DFT results

| Crystal | Symmetry | System | Theory | E(ε) − E(0) [meV atom⁻¹] | Mean in-plane stress (negative in compression) [GPa] |
|---|---|---|---|---|---|
| Cs₂ZrBr₅I | I4mm, tetragonal | (100)-plane biaxial strain: -0.8% | DFT-r2SCAN | 0.339 | -0.179 |